HSE06 predicts that CsFeO₂ (P2₁2₁2₁, No. 19) has an E_f of -1.75 eV atom⁻¹. r2SCAN predicts that MnN (P6₃/mmc, No. 194) has an E_f of -0.46 eV atom⁻¹. r2SCAN gives Cu₂Ga₂O₅ (Pna2₁, No. 33) an E_f of -1.44 eV atom⁻¹. r²SCAN+rVV10 gives O₅SiSn₃ (P6̄, No. 174) an E_f of -1.84 eV atom⁻¹. r2SCAN predicts that ScSi3N5 (P21/m) has an E_f of -1.38 eV atom⁻¹. r2SCAN predicts that ClCsO₆Ru (C2, No. 5) has an E_f of -0.86 eV atom⁻¹. When F3Fe (trigonal, R-3c) is measured, the formation enthalpy is -1042 kJ/mol. r²SCAN+U predicts that F₃Fe (C2, No. 5) has an E_f of -2.57 eV atom⁻¹. r2SCAN predicts that Fe2AlSn (Fm-3m) has an E_f of 0.17 eV atom⁻¹. r2SCAN gives Hg₅NiPd₆ (P4/mmm, No. 123) an E_f of -0.17 eV atom⁻¹. r²SCAN+U+rVV10 gives Ga2SnVO4 (P2/c) an E_f of -1.86 eV atom⁻¹. r2SCAN predicts that BaGa₂O₆Ti (P2₁/c, No. 14) has an E_f of -2.73 eV atom⁻¹. r²SCAN+rVV10 predicts that GaMn₃RuSb₅ (P3m1, No. 156) has an E_f of -0.19 eV atom⁻¹. r2SCAN gives Ti3C (P63/mcm) an E_f of -0.40 eV atom⁻¹. r²SCAN+U predicts that MnO₂V (R3̄m, No. 166) has an E_f of -2.05 eV atom⁻¹. r2SCAN gives Ag₂Mg₃W₅ (P4/nmm, No. 129) an E_f of -0.06 eV atom⁻¹. r²SCAN+rVV10 predicts that Au₂ISb (C2/m, No. 12) has an E_f of -0.09 eV atom⁻¹.